Calculated properties

[ωB97M-V with measured sublimation enthalpies and rev-vdW-DF2's formation energy of the solid] reaction Sc(acac)3(g) + SiH2Cl2(g) → ScSi(s) + 9/4 CH3C(O)CHCCH2(g) + 15/4 CO(g) + 15/4 H2(g) + 2 HCl(g), acac: acetylacetonate (remark: this method missed its lab check): ΔH(298 K) of reaction = 14.41 eV
[ωB97M-V with measured sublimation enthalpies] reaction Co(tmeda)Cl2(g) + H2O(g) → Co(s) + tmeda(g) + 1/2 O2(g) + 2 HCl(g), tmeda: tetramethylethylenediamine (remark: this method missed its lab check): ΔH(298 K) of reaction = 3.79 eV
[ωB97M-V with measured sublimation enthalpies] reaction 1/2 [RhCl(PF3)2]2(g) + 1/3 AlH3(N(CH3)3)(g) → Rh(s) + 1/3 AlCl3(g) + 1/3 N(CH3)3(g) + 2 PF3(g) + 1/2 H2(g) (remark: this method missed its lab check): ΔH(298 K) of reaction = -0.36 eV
[CCSD(T) with measured sublimation enthalpies and rev-vdW-DF2's formation energy of the solid] the reaction 5 Mo(C6H6)2(g) + 3 SiHCl3(g) + 3 H2(g) → Mo5Si3(s) + 10 C6H6(g) + 9 HCl(g): ΔH(298 K) of reaction = -4.93 eV
[ωB97M(2) with measured sublimation enthalpies and rev-vdW-DF2's formation energy of the solid] gas–solid reaction 5 Ti[CH3CH(CH3)O]4(g) + 12 SiHCl3(g) ⟶ Ti5Si3(s) + 9 SiCl4(g) + 20 CH3C(CH3)O(g) + 16 H2(g) (remark: the same calculation in ωB97M-V missed its lab check): ΔH(298 K) of reaction = 25.87 eV
[ωB97M(2) with measured sublimation enthalpies and rev-vdW-DF2's formation energy of the solid] the reaction 9 MoO2Br2(g) + 13 SiCl4(g) + 26 H2(g) → Mo3Si(s) + 6 MoOBr3(g) + 12 SiO(g) + 52 HCl(g) (remark: the same calculation in ωB97M-V missed its lab check): ΔH(298 K) of reaction = 53.54 eV
[ωB97M(2) with measured sublimation enthalpies] reaction Ir(C2H4)2Cp(g) + 9/16 N2H4(g) → Ir(s) + 7/8 CpH(g) + 7/4 C2H4(g) + 9/8 HCN(g) + 15/16 H2(g) (remark: the same calculation in ωB97M-V missed its lab check): ΔH(298 K) of reaction = 1.60 eV
[CCSD(T) with measured sublimation enthalpies and rev-vdW-DF2's formation energy of the solid] reaction TiCpCl3(g) + 7/2 SiH3N(CH3)2(g) → TiSi2(s) + CpH(g) + 7/2 CH3NCH2(g) + 3/2 SiCl2(g) + 13/2 H2(g): ΔH(298 K) of reaction = 7.08 eV